Computed values

Calculations on Cu₂Ti (P6/mmm) with EAM (force field) (remark: without LO-TO splitting) yield a top optical phonon of 238 cm-1. Calculations on Mg2SeI2 (P-3m1) with PET-OMAD-S+D3(BJ) (machine-learned potential) yield an elastic constant C44 of 18.07 GPa and a Poisson's ratio (Hill average) of 0.230. Calculations on BN (F-43m) (+1% axial strain in the [001] direction) with DFT-r2SCAN yield an energy relative to the unstrained cell of 1.395 meV/atom and a uniaxial stress, positive in tension of 7.623 GPa. Calculations on AlAsSZn (R3m) (+3% biaxial strain in (10-10), no Poisson relaxation) with DFT-PBEsol (remark: without LO-TO splitting) yield a top optical phonon of 371 cm-1. With LDA (VWN), we obtain for rhombohedral EuFO a density of states within about 0.2 eV of the Fermi level of 1.703 states/eV per atom, a spin polarisation near the Fermi level of 100 % and a largest spin moment on one atom of 6.091 μB. With DFT-HSE06, we obtain for As₂O₆Sr (C2/m) a calculated smallest direct gap of 4.498 eV. Calculations on L11 PdAg (R-3m) with PBEsol+DMFT yield a largest lasting moment of a d shell in the paramagnet of 0.025 μB, a largest instantaneous moment of a d shell of 0.608 μB and a mass enhancement of the quasiparticles of 1.046. With DFT-HSE06, we obtain for ordered Cd₀.₆Zn₀.₄S₀.₈Te₀.₂ (Imm2) a highest zone-centre vibration of the computed cell of 313.9 cm⁻¹. Calculations on BaO₆RhSi (P312) with DFT-PBEsol (remark: doubtful; without LO-TO splitting) yield a top optical phonon of 700 cm-1. Calculations on Co₃LaPd₂ (Cmmm) (under uniaxial strain of -3% in the [010] direction, other dimensions fixed) with DFT-r2SCAN yield a lowest optical phonon at the zone centre (negative if imaginary) of 78.06 cm⁻¹. Calculations on AlO₄W (C2/m) (biaxial ε_∥ = -1%, (001) plane) with DD-r2SCANH yield a calculated smallest direct gap of 2.890 eV. Calculations on AgCu3 (Pmmm) with DFT-r2SCAN yield a phonon-limited resistivity at 300 K of 2.3 μΩ cm.